Computed values

With r2SCAN meta-GGA, we obtain for the (10-10) surface of Zr2Sn (P63/mmc) (8.7 Å film) a mean nearest-neighbour distance of 2.909 Å, a vertical distance between the film's topmost and bottommost nuclei of 7.531 Å and a minimum nearest-neighbour distance of 2.870 Å.
With r2SCAN meta-GGA, we obtain for a GeSi3C(11-20) slab (R-3m) (thickness t = 3.6 Å) a mean nearest-neighbour distance of 2.008 Å, a vertical distance between the film's topmost and bottommost nuclei of 2.905 Å and a minimum nearest-neighbour distance of 1.412 Å.
Calculations on KLaZr2O6 (C2/m) with vdW-DF2 yield a volume per atom of 20.1 Å³/atom.
With PET-MAD-S 1.6 (machine-learned potential), we obtain for Au2CuSn3 (Cmcm) a formation energy per atom of -0.05 eV atom⁻¹.
Calculations on a Zr2TiNi(110) slab (P4mm) (thickness t = 8.7 Å) with HSEsol (remark: doubtful: it includes the strain energy of another functional's geometry) yield a specific surface energy of 1.71 J/m².
Calculations on F substituting for O in Cs2Rb2OBr2 (I4/mmm) (1 in 5) with r²SCAN+D3(BJ) (remark: doubtful: it includes the strain energy of another functional's geometry) yield an energy of substitution of -1.77 eV.
Calculations on Mg2La3In (P4/mmm) with r²SCAN+rVV10 yield a volume per atom of 30.9 Å³/atom.
Calculations on MgAgBi (P4/nmm) with WC yield a near-Fermi-level density of states (DOS, window half-width ≈ 0.4 eV) of 0.238 states/eV per atom.
With DD-r²SCANH, we obtain for PbCd3SSe3 (Pmm2) a theoretical largest eigenvalue gap in the neighborhood of the Fermi level of 1.887 eV and a theoretical electronic gap between occupied and empty levels of 1.887 eV.
Calculations on a BaSbO2Cl(100) slab (Cmcm) (thickness t = 5.8 Å) with EV93 yield a CBM depth below vacuum of 3.17 eV.
Calculations on Ta2NbW6Al3 (Immm) with DFT (PBEsol) yield a near-Fermi-level density of states (DOS, window half-width ≈ 0.4 eV) of 0.902 states/eV per atom, a modulus of rigidity (Hill average) of 52.80 GPa, a Hill Young's modulus EH of 147.1 GPa, a Poisson's ratio νH in the Hill approximation of 0.393, a polycrystalline P-wave velocity of 4.567 km/s and a transverse elastic wave velocity in the polycrystal of 1.919 km/s.
Calculations on a slab cut parallel to the (0001) plane of Au3Sb2 (about 8 Å thick, with nickel in place of the outermost gold) with v2-sregTM yield a vacuum work function of 4.42 eV.
Calculations on Co8MnAl3Ga4 (Pm-3m) with r2SCAN meta-GGA yield a volume per atom of 11.5 Å³/atom.
With HSE06 hybrid DFT, we obtain for a neutral Zn vacancy (12-fold site) in NiAg2Zn5 (I4/mmm) (32-atom cell) a near-Fermi-level density of states (DOS, window half-width ≈ 0.4 eV) of 0.218 states/eV per atom.
Calculations on Ag4SiCO6 (Pm) with SevenNet-0 (machine-learned potential) yield a K0 of 53 GPa.
Calculations on a Pt7SnSb2(100) slab (I4/mmm) (thickness t = 7.9 Å) with r2SCAN meta-GGA yield a near-Fermi-level density of states (DOS, window half-width ≈ 0.2 eV) of 0.476 states/eV per atom.
With r2SCAN meta-GGA, we obtain for Sc7Rh2Se2 (Imm2) a volume per atom of 20.3 Å³/atom.
Calculations on a Ca2RuH6(111) slab (Fm-3m) (thickness t = 4.1 Å) with MACE-MPA-0 (machine-learned potential) yield a specific surface energy of 0.58 J/m².
Calculations on a Pd6Sb2P(10-10) slab (P-62m) (thickness t = 18.0 Å) with optB88-vdW yield a near-Fermi-level density of states (DOS, window half-width ≈ 0.2 eV) of 0.460 states/eV per atom.
Calculations on Zr4GaSi (I422) with HISS yield a near-Fermi-level density of states (DOS, window half-width ≈ 0.4 eV) of 0.600 states/eV per atom.
With PET-OMAD-S (machine-learned potential), we obtain for BaPt2Cu2Au (Cccm) a volume per atom of 18.4 Å³/atom.
Calculations on Pd3Nb6S16Br2 (Cm) (close dopant pair) with HISS (remark: doubtful: it includes the strain energy of another functional's geometry) yield a defect–defect interaction energy (negative if attractive) of -0.131 eV.
Calculations on the (110) surface of Pd7Al3 (C2/m) (7.7 Å film) with r2SCAN meta-GGA yield a specific surface energy of 1.75 J/m².
Calculations on the Ge_In defect (next to 4 As) in In2Ga5P2As5 (P1) (1 out of 4) with HSE06 hybrid DFT (remark: doubtful: it includes the strain energy of another functional's geometry) yield an energy of substitution of 1.50 eV.
With DFT (PBEsol), we obtain for NH4At (P-43m) a volume per atom of 13.7 Å³/atom.
With DFT (PBEsol), we obtain for the (100) surface of LiCdPSe4 (I-4) (12.4 Å film) a CBM depth below vacuum of 4.00 eV.
Calculations on a free-standing 2D crystal of gallium selenide with DFT (PBEsol) yield a CBM depth below vacuum of 3.78 eV.
With SevenNet-0 (machine-learned potential), we obtain for the P_N defect (site 4 of 5) in Sc3GaAlN5 (R3m) (1 out of 20) an energy of substitution of 2.73 eV.
With r2SCAN meta-GGA, we obtain for LaYNb2O8 (I-4) a theoretical Eg of 4.44 eV.
With HSE06 hybrid DFT, we obtain for the neutral V_N defect (next to 4 Hf and 2 Ta) in Hf4TaC3N2 (Cm) (30-atom simulation cell) a near-Fermi-level density of states (DOS, window half-width ≈ 0.4 eV) of 0.210 states/eV per atom.
Calculations on a BaZn2Sb2(010) slab (Pnma) (thickness t = 4.5 Å) with DFT (PBEsol) yield an IP of 4.17 eV.
With TM, we obtain for ordered HgS0.5Se0.5 (I-42d) a volume per atom of 27.6 Å³/atom.